Simulation summary

ZrWNi6 (P-6m2), partner: Zn(0001) by r2SCAN+rVV10 -> interfacial adhesion work W_adh with Zn(0001) at the r²SCAN+rVV10 level 3.12 J m⁻²
Pnma SrHfO3(001) on P-4m2 AlGaAs2(100) [zincblende (110)] by r2SCAN+rVV10 -> work of separation 1.85 J m⁻², shortest interatomic distance across the interface 1.77 Å, interface dipole potential -1.62 eV
AlF3(0001) on a hexagonal MoS2(0001) substrate by r2SCAN+rVV10 with HSE06 band edges -> valence band offset of the film with respect to the substrate -8.82 eV, conduction band offset of the film with respect to the substrate 0.481 eV
La2ScAlO6 (I4/m) by evGW0 from r2SCAN -> lowest direct quasiparticle bandgap at the evGW₀ level 5.69 eV
P63/mmc TaS2(0001) on Pm-3m NdHg(100) by r2SCAN+rVV10 -> work of separation 2.93 J m⁻², shortest interatomic distance across the interface 2.64 Å, contact potential across the interface 2.95 eV
TiW(100) [bcc (100)] on SiO2(001) [P41212] by r2SCAN+rVV10 -> shortest interatomic distance across the interface 1.87 Å
P21/m HfTe3(001) on Fm-3m HgF2(100) by r2SCAN+rVV10 (remark: this method failed a lab check: work of separation) -> work of separation 0.600 J m⁻²
V2Be (I4/mcm) by DFT (r2SCAN) -> largest atomic magnetic moment 0.90 μ_B, μ_0M_s 0.00 T, absolute spin polarisation at the Fermi level 0.00 %, magnetic energy difference ΔE = E_other − EFM (lowest-energy other order) -38.6 meV per magnetic atom
junction between Si0.1875Ge0.8125 and Si, strained to Si0.875Ge0.125 (110) by HSE06 + spin-orbit coupling -> conduction band offset of the second layer with respect to the first layer -0.227 eV, valence band offset of the first layer with respect to the second layer 0.818 eV, computed energy gap of the first layer 0.497 eV, computed energy gap of the second layer 1.09 eV
junction between AlAs0.75Sb0.25 and AlAs0.5Sb0.5, strained to AlAs0.5Sb0.5 (001) by HSE06 + spin-orbit coupling -> conduction band offset of the second layer with respect to the first layer 0.202 eV, valence band offset of the first layer with respect to the second layer -0.0961 eV, computed energy gap of the first layer 1.46 eV, computed energy gap of the second layer 1.57 eV
In(101) on AgAlO2(10-10) by r2SCAN+rVV10 -> shortest interatomic distance across the interface 2.15 Å, interface dipole potential -0.349 eV
Si2CN4(100) on SiO2(110) [I-42d] by r2SCAN+rVV10 -> shortest interatomic distance across the interface 1.62 Å
Fm-3m ZrO2(111) on P63mc AlN(0001)A by r2SCAN+rVV10 -> work of separation 3.11 J m⁻², shortest interatomic distance across the interface 1.71 Å, interface dipole potential -1.20 eV
BeSiN2(010) on InSe(0001) [P63/mmc] by r2SCAN+rVV10 -> work of separation 0.342 J m⁻², shortest interatomic distance across the interface 2.81 Å, interface dipole potential 0.547 eV
TiC(100) on Cu(100), coincidence cell 3 by r2SCAN+rVV10 -> work of separation 2.71 J m⁻², shortest interatomic distance across the interface 1.95 Å, contact potential across the interface 0.00495 eV
Ta3Mo2B2 (Cmmm) by DFT (r2SCAN) -> modulus of elasticity in shear 139 GPa, tensile modulus 355 GPa
Zr(0001) on AlN(11-20), coincidence cell 2 by r2SCAN+rVV10 (remark: this method failed a lab check: work of separation) -> work of separation 2.69 J m⁻²
Mo2C(010) on TiO2(101) [P42/mnm] by r2SCAN+rVV10 -> shortest interatomic distance across the interface 2.07 Å, interface dipole potential -0.679 eV
Tl6PbCd9Te6F14 (I-4m2) by r2SCAN+rVV10 -> net magnetic moment μ 0.0 μB/atom
TiSi2(010) [Cmcm] on InAs(110) by r2SCAN+rVV10 -> shortest interatomic distance across the interface 2.49 Å, interface dipole potential -0.876 eV
ZrNb4Al2C3 (R-3m) by DFT (r2SCAN) -> formation energy -0.7 eV per atom
AgNbO3/SrZr0.75Hf0.25O3 on NdScO3(001) by a dielectric-dependent hybrid + spin-orbit coupling -> valence band offset of the first layer with respect to the second layer 1.33 eV, computed energy gap of the first layer 2.22 eV, computed energy gap of the second layer 5.97 eV
GaAs(110) on MgTe2(110) by r2SCAN+rVV10 -> work of separation 0.688 J m⁻², shortest interatomic distance across the interface 2.58 Å, interface dipole potential 0.530 eV
InI(010) with a FeNi3(100) overlayer by r2SCAN+rVV10 with HSE06 band edges (remark: this method failed a lab check: a barrier's change between two metals on one substrate) -> ΦBn 0.141 eV, ΦBp 1.28 eV